formula	symmetry	theory	E_form [eV per atom]
Ta2AgLaO7	No. 119	r2SCAN	-2.88
ScAgSe2	No. 19	r2SCAN	-1.26
Pu3NaK4O12	No. 229	r2SCAN	-2.50
ULi5S5	No. 12	r2SCAN	-1.54
Zn2CaBaSi2	No. 164	r2SCAN	-0.50
CsBe2ScF8	R-3	r2SCAN	-3.71
Ga2FeF9	No. 164	r2SCAN+U	-2.80
Fe2LiOF5	No. 7	r2SCAN+U	-2.56
Bi2Zr	No. 58	r2SCAN+rVV10	-0.39
In7Mg12Ca2	No. 147	r2SCAN	-0.22
RhBa6N2Cl3	No. 12	r2SCAN+rVV10	-1.53
Pd8Ga2Bi	C2/m	r2SCAN	-0.43
CoK2Cl2F4	No. 12	r2SCAN+U	-2.08
CaTl2NaBr5	No. 36	r2SCAN+rVV10	-1.57
Al2ZnAu7	No. 139	r2SCAN	-0.23
U2SrCs2O7	No. 139	r2SCAN+U	-3.14
C10H12ClNO2	No. 2	r2SCAN+rVV10	-0.24
Zn2Ca3Si3	No. 63	r2SCAN	-0.48
Ag6SrO4	No. 52	r2SCAN	-0.71
Sn3K4Se8	No. 68	r2SCAN+rVV10	-0.94
NbAgS2	No. 194	r2SCAN	-0.94
BaNa4O3	No. 9	r2SCAN	-1.63
Ba4Ge2Te5Se3	No. 1	r2SCAN+rVV10	-1.39
PuMn2Na3Se6	No. 12	r2SCAN	-1.26
AgZn4	Immm	r2SCAN	0.00
VInCu2Se4	No. 40	r2SCAN	-0.54
C28H16Cd2N4O8	P-1	r2SCAN+rVV10	-0.28
AlFeTa4	No. 124	r2SCAN	-0.11
InMg2Ca8	No. 44	r2SCAN	-0.13
Li5PSe4F2	No. 38	r2SCAN	-1.59
PuFeSrN3	No. 11	r2SCAN	-0.92
Zn4Au3Ag2	No. 12	r2SCAN	-0.16